Calculated properties

bare α-Al2O3 (0001) substrate, surface O atom (bonded to 5 Al; 2.2 Å below the adsorbate-free surface's top heavy atom; one of 2 alike) beside reacted SF4 (split into F3S (on O) and F (on Al)), coverage 0.73 per nm² | r²SCAN+rVV10 (remark: other products may be lower) | minimum O–Al bond length 1.87 angstrom | maximum bond distance r_max(O–Al) 2.17 angstrom